Calculated properties

With DFT-r2SCAN, we obtain for Co2PtGa3 [P4/mmm] an electronic DOS in a window of about ±0.4 eV centered on the Fermi energy of 0.356 states/eV per atom and a highest phonon frequency at q = 0 for the cell used in the calculation of 280.3 cm-1.
Calculations on Sn₅C [P6̄m2] with HISS yield a V/N of 28 Å³/atom.
Calculations on LiSrBi [P4/nmm] with DFT-r2SCAN yield a formation energy of -1.0 eV/atom.
Calculations on NbSi [Pnma] with PBEsol+DMFT yield a highest long-lived on-site d-electron moment in the paramagnetic (PM) phase of 0.092 Bohr magnetons, an instantaneous d-shell moment (maximum over sites) of 1.724 Bohr magnetons and an effective mass enhancement of 1.092.
With revPBE0, we obtain for BiGaO₃ [Cm] a calculated bandgap of 4.3 eV.
With PET-MAD-S 1.6 (machine-learned potential), we obtain for AgIn₂PSe₂ [I4̄m2] ((001) plane strained biaxially by +0.5%) a V/N of 27 Å³/atom.
Calculations on MgBeGeSiAs₄ [I4̄] with HSE03 yield a calculated smallest direct gap of 1.683 eV.
Calculations on Hg₄BeS₄Se [R3m] with DFT-HSE06 yield a V/N of 24 Å³/atom.
With G0W0+BSE, we obtain for CsZnBiF₆ [P312] ((101̄0) plane strained biaxially by -1.5%) an E_b^exc of the direct-exciton ground state of 1.803 eV, a photon energy of the first optically allowed exciton resonance of 6.302 eV and a real part of the complex refractive index at 589 nm with excitonic effects of 1.535.
Calculations on Nb₅Mo₃ [P4/mmm] with DFT-r2SCAN yield a V/N of 17 Å³/atom.
Calculations on ReMoB2 [Amm2] with DFT-PBEsol yield a transverse elastic wave velocity in the polycrystal of 3.654 km s⁻¹ and a Debye characteristic temperature from elastic data of 563.1 K.
Calculations on InGa₄P₅ [I4̄m2] with SevenNet-l3i5 (machine-learned potential) yield a formation energy of -0.4 eV/atom.
With DFT-HSE06, we obtain for BeGeAs₂ [I4̄2d] a formation energy of -0.3 eV/atom.
With AM05, we obtain for SrCaS₂ [R3̄m] a lowest optical phonon frequency at Γ (imaginary shown as negative) of 130.8 cm-1.
With PBEsol+DMFT, we obtain for Pd₃LiAg₂O₆ [P2/m] a highest long-lived on-site d-electron moment in the paramagnetic (PM) phase of 0.012 Bohr magnetons, an instantaneous d-shell moment (maximum over sites) of 0.858 Bohr magnetons and an effective mass enhancement of 1.019.
With DFT-HSE06, we obtain for MgCdZn3S5 [R3m] a V/N of 22 Å³/atom.